First-principles data

Ge(111) surface with each topmost Ge atom bonded to one Cl atom, etch step (*Ge)3GeCl + HF(g) → (*Ge)2GeClF + *GeH (HF breaking the Ge-Ge back bond), cell area 1.25 nm² by transition-state theory on HSE06-D3(BJ)//r²SCAN+rVV10 with a ωB97M-V cluster correction (remark: r2SCAN+rVV10 missed its lab check on barriers) → log10 of the rate of crossing the barrier in s⁻¹ (from the gas at 1 Torr, per free site, 25 °C) -37.5, log10 of the rate of crossing the barrier in s⁻¹ (from the gas at 1 Torr, per free site, 250 °C) -20.4, log10 of the rate of crossing the barrier in s⁻¹ (from the gas at 1 Torr, per free site, 600 °C) -11.1, log10 of the rate constant of crossing the barrier in s⁻¹ (from the adsorbed state, 25 °C) -30.8
clean 2×1 Si(001) with all top-layer sites occupied by germanium, reaction GeH4(g) → GeH3* + H* (dissociative adsorption) at the two atoms of one dimer (bare Ge and bare Ge), 2.36 nm² supercell by transition-state theory on rev-vdW-DF2//r²SCAN+rVV10 (remark: r2SCAN+rVV10 missed its lab check on barriers) → log10 of the rate of crossing the barrier in s⁻¹ (from the gas at 1 Torr, per free site, 400 °C) 0.1, log10 of the rate of crossing the barrier in s⁻¹ (from the gas at 1 Torr, per free site, 600 °C) 0.8, log10 of the rate of crossing the barrier in s⁻¹ (from the gas at 1 Torr, per free site, 800 °C) 1.3, log10 of the rate of crossing the barrier in s⁻¹ (from the gas at 1 Torr, per free site, 1000 °C) 1.7, log10 of the rate constant of crossing the barrier in s⁻¹ (from the adsorbed state, 400 °C) 7.2, log10 of the rate constant of crossing the barrier in s⁻¹ (from the adsorbed state, 600 °C) 8.3
Si(100)-(2×1), with one H on each dimer atom, etch step (*Si)2(*SiH)SiH + H2(g) → (*Si)(*SiH)SiH2 + *SiH (H2 breaking the Si-Si back bond), 1.18 nm² cell by transition-state theory on HSE06-D3(BJ)//r²SCAN+rVV10 (remark: r2SCAN+rVV10 missed its lab check on barriers) → log10 of the rate of crossing the barrier in s⁻¹ (from the gas at 1 Torr, per free site, 25 °C) -38.8, log10 of the rate of crossing the barrier in s⁻¹ (from the gas at 1 Torr, per free site, 250 °C) -20.4, log10 of the rate of crossing the barrier in s⁻¹ (from the gas at 1 Torr, per free site, 600 °C) -10.6
α-cristobalite SiO2(101) with 4.9 single silanols per nm², reaction OH* + MeSO3H → O3SMe* + H2O (surface group's replacement), 1.63 nm² cell by transition-state theory on r²SCAN+rVV10 (remark: not checked against measurements) → log10 of the rate of crossing the barrier in s⁻¹ (from the gas at 1 Torr, per free site, 200 °C) 0.4, log10 of the rate of crossing the barrier in s⁻¹ (from the gas at 1 Torr, per free site, 300 °C) 0.4, log10 of the rate of crossing the barrier in s⁻¹ (from the gas at 1 Torr, per free site, 400 °C) 0.4, log10 of the rate constant of crossing the barrier in s⁻¹ (from the adsorbed state, 100 °C) -0.5, log10 of the rate constant of crossing the barrier in s⁻¹ (from the adsorbed state, 200 °C) 2.2, log10 of the rate constant of crossing the barrier in s⁻¹ (from the adsorbed state, 300 °C) 4.0